Calculated properties

Formula  Space group  System  Functional  Remark  Energy relative to the ferromagnetic start [meV per Mn atom]
CaMn2Pb2  I4/mmm, no. 139  AFM, alternating (001) planes  r²SCAN+rVV10  doubtful: it includes the strain energy of another functional's geometry  -9.64
rhodochrosite (manganous carbonate)  -  AFM, alternating (0001) planes  PBE+U  doubtful: it includes the strain energy of another functional's geometry  -6.82
CsMn2P2  I4/mmm, no. 139  spin-unpolarized  WC  doubtful: it includes the strain energy of another functional's geometry  223.8
Mn6InSb  P-6m2, no. 187  AFM, alternating (0001) planes  MS2  doubtful: it includes the strain energy of another functional's geometry  -17.28
MnSbSe2I  C2/m, no. 12  spin-unpolarized  PBEsol  -  941.7
cubic perovskite KMnF3  Pm-3m  no spin  r2SCAN  -  3356
LaMnSi  P4/nmm  spins alternating (110) planes  LDA  doubtful: it includes the strain energy of another functional's geometry  -11.27
BaYMn2O5  P4/mmm, no. 123  spin-unpolarized  LAK  doubtful: it includes the strain energy of another functional's geometry  2796